When orthorhombic Sm3Co6Sn5 [Immm] is calculated with r2SCAN meta-GGA, the modulus of rigidity (G) is 53 GPa and the Young's modulus is 134 GPa.

We ran r2SCAN meta-GGA on HfCoGe [P-62m] and found that its modulus of rigidity (G) is 94 GPa and its Young's modulus is 237 GPa.

We ran r²SCAN+rVV10, harmonic on tetragonal NaGaTe2 [I4/mcm] and found that its minimum r2SCAN phonon frequency at cell-doubling zone-boundary points (negative if imaginary) is 30 1/cm, its largest vibrational wavenumber at the Brillouin-zone centre (r2SCAN, LO shift omitted) is 233 1/cm, its lowest zone-centre optical mode frequency calculated with r2SCAN (negative if imaginary) is 65 1/cm, its r²SCAN mean phonon frequency is 113 1/cm, its zero-point energy (r2SCAN) is 20.9 meV per atom and its r2SCAN ratio of the top to the bottom of the first phonon gap (1 if gapless) is 1.04.

We ran r2SCAN meta-GGA on the (110) facet of tetragonal Y5ZnTe4 [I4/m] and found that its specific surface energy is 0.58 J/m2.